Computed values

The Mg vacancy (V_Mg) in rock-salt magnesium oxide (charge -1, spin 1/2, about C4v symmetry, nucleus: Mg with 6 O at 2.02 to 2.15 Å, 2.15 Å from the atom with the most spin, mean of 4 alike) was studied in r2SCAN on HSE06 geometries (remark: HSE06, which gave the structure, may spread the hole too far; the isotropic part lacks core polarization), where its A_iso(²⁵Mg) equals 1.96 MHz and its b(²⁵Mg) = (A∥ − a)/2 equals -0.13 MHz.